Calculated properties

low-density amorphous InGaZnO4 (5.24 g/cm³), Ga atom (with a share of the trapped electrons; neighbours O at 1.90, 1.91 and 2.06 Å; nearest metal Zn at 2.42 Å; 3.3 Å from the defect) at interstitial H (charge -1; as a hydroxyl; nearest metals Ga at 2.5 Å, Ga at 2.7 Å, In at 2.7 Å, Ga at 3.3 Å and Zn at 3.3 Å) / r²SCAN (remark: such values missed their lab check; a learned potential made the glass; metals trap two of the electrons, and in HSE06 such forms are almost never as stable as charge +1; includes a lasting rearrangement of the glass) / ⁷¹Ga quadrupolar coupling constant C_Q -35.0 MHz / asymmetry ηQ of the quadrupole coupling tensor 0.52
clean (0001) surface of ruthenium, reaction [C7H5O]* + HfCp(NMe2)3 → NMe2* + [C7H5O]Hf(C5H5)(NMe2)2* (HfCp(NMe2)3 = (cyclopentadienyl)tris(dimethylamido)hafnium) at a full inhibitor layer of benzaldehyde (bound by benzaldehyde → C7H5O* + ½ H2; 2.5 per nm²), less one molecule per cell,, A = 1.57 nm², P = 10 Pa / transition-state theory on rev-vdW-DF2//r2SCAN+rVV10 (remark: not checked against measurements; an unconfirmed saddle; with estimated vibrations) / log k (base 10, k in s⁻¹) for the surface reaction from the adsorbed state at 250 °C -3.6
methylated amorphous SiO2 with 2.8 Si-CH3/nm² and 1.4 OH/nm² (model of SiOCH), reaction C4H11O3Si* + H* → C4H10 + H2O3Si* at a full inhibitor layer of butyltrihydroxysilane (bound by Si(nBu)(OH)3 → SiC4H11O3* + H*; 2.8 per nm²), simulation cell cross-section 1.45 nm² / r2SCAN+rVV10 (remark: one patch of a glass that a learned potential made; the slab may have a lower form) / net Bader charge of the reacting O atom at the TS -1.57 e / net Bader charge of the reacting H atom at the TS 0.47 e / net Bader charge of the reacting Si atom at the TS 3.26 e / net Bader charge of the reacting C atom at the TS -0.65 e
amorphous HfO2 with 6.7 OH per nm², inhibitor layer of trimethoxy(propyl)silane (bound by Si(nPr)(OMe)3 + H* → SiC5H13O2* + CH4O), 1.19 nm² cell / HSE06-D3(BJ)//r2SCAN+rVV10 (remark: r2SCAN+rVV10 missed its lab check on layers' densities and losses; one patch of a glass that a learned potential made) / coverage-dependent reaction energy per added molecule (0 to 0.8 molecules per nm²) -1.19 eV / coverage-dependent reaction energy per added molecule (0.8 to 1.7 molecules per nm²) -1.20 eV / coverage-dependent reaction energy per added molecule (1.7 to 2.5 molecules per nm²) -0.63 eV / coverage-dependent reaction energy per added molecule (2.5 to 3.3 molecules per nm²) 0.25 eV